Computed values

Calculations on CaCuAu4Ga2 (R-3m, rhombohedral) with DFT-r2SCAN yield a volume of 19 Å³/atom.